orthorhombic ZnHgSSe (space group Pmm2) was studied in PET-OMat-S (machine-learned potential), where its average volume per atom equals 25.1 Å3/atom.
Within PBEsol, In2SnBi2 (space group C2/m) (-1% biaxial strain in the (100) plane) (remark: doubtful) is found to have a N(E) within ~0.2 eV of EF of 0.486 states/eV per atom and an E_strain of 1.533 meV/atom.
Within PBEsol, trigonal Zn2HgMgSe4 (space group P3m1) is found to have a bulk elastic modulus of 55 GPa.
Within MACE-MPA-0 (machine-learned potential), rhombohedral MoHf4 (space group R-3m) is found to have a ΔHf of 0.02 eV/atom.
Within HSE06, CsKNa2Te2 (space group P4mm) (+1.2% biaxial strain in the (110) plane) is found to have an average volume per atom of 38.9 Å3/atom.
Within DD-RSH-CAM, orthorhombic YTeBr (space group Pmmn) (+1% biaxial strain in the (001) plane) is found to have a computed Eg^dir of 2.799 eV.
Within TM, tetragonal Au6PdCd (space group I4/mmm) is found to have a ΔHf of -0.12 eV/atom.
Within PBEsol, orthorhombic GaIn4N5 (space group Imm2) is found to have a ΔHf of -0.08 eV/atom.